DFT results

1. antiparallel bilayer of HfSe2 with its upper layer shifted 1/6 of the cell's long diagonal from AbC CbA stacking, at +4% biaxial strain, sites lettered from the bottom, anions in capitals, AbC AcB is at 1/3: r2SCAN+rVV10 (remark: not checked against measurements) total energy relative to the AbC AcB stacking 43.35 meV per unit cell, interlayer distance between facing atomic planes 3.517 Å, dipole potential step (upper vacuum relative to lower vacuum) 8.0 mV
2. antiparallel bilayer of HfS2 on ZrS2 in AbC CbA stacking, stacking notation starts at the bottom, capitals mark anions, common in-plane lattice imposed on the layers: rev-vdW-DF2 (remark: not checked against measurements; sensitive to the choice of valence shells) total energy relative to the AbC AcB stacking 60.71 meV per unit cell, interlayer distance between facing atomic planes 3.469 Å